Task: estimate the GGA-PBEsol result for the orthorhombic TiVSi4(110) surface [No. 22] (t_film = 6.1 Å).
Answer: electron work function 4.3 eV

Q: What does optB86b-vdW give for the (001) surface of B19 WIr [Pmma] (4.9 Å film)?
A: The electron work function is 5.3 eV.

Task: estimate the r2SCAN meta-GGA result for the marcasite-type ruthenium diantimonide(010) surface (t_film = 16.7 Å).
Answer: electron work function 4.8 eV

Q: What does DFT-LDA give for the epsilon-tantalum nitride(10-10) surface [No. 189] (t_film = 16.5 Å)?
A: The electron work function is 4.2 eV.
In the lab, TaN (phase not stated) shows a work function of 4.3 eV (film, approximate, gate metal).

Q: What does GGA-PBEsol give for a neutral Se vacancy in a sheet of Sc2SeTe2 (35-atom cell) (remark: doubtful)?
A: The electron work function is 4.6 eV.

Q: What does r2SCAN meta-GGA give for the orthorhombic CoMnCTe(100) surface [No. 31] (t_film = 8.8 Å) (remark: doubtful)?
A: The electron work function is 4.7 eV.

Q: What does r2SCAN meta-GGA give for the (101) surface of LaCo2Ge2 [I4/mmm] (3.8 Å film)?
A: The electron work function is 4.3 eV.

Task: estimate the PBE+D3(BJ) result for a free-standing 2D crystal of orthorhombic SrHfTe6 [No. 38] (layer number N = 1) (remark: doubtful).
Answer: electron work function 4.4 eV

Q: What does GGA-PBEsol give for the NiAs-type titanium arsenide(11-20) surface [No. 194] (t_film = 9.0 Å)?
A: The electron work function is 4.3 eV.

Q: What does GGA-PBEsol give for the D1a MoNi4(110) surface (t_film = 12.2 Å)?
A: The electron work function is 4.6 eV.

Q: What does DFT-LDA give for the L12 trinickel silicide(111) surface (t_film = 8.1 Å)?
A: The electron work function is 5.1 eV.

Q: What does GGA-PBE give for the MnP-type nickel germanide(100) surface (t_film = 10.8 Å)?
A: The electron work function is 4.6 eV.